First-principles data

PtCu (Cmmm), at 12 GPa / r2SCAN meta-GGA / mean density of states in a window of roughly ±0.2 eV centred on EF 0.391 states/eV per atom / average band velocity magnitude at EF 8.346 10⁵ m/s / enthalpy difference with respect to the CsCl-type structure 37.42 meV/atom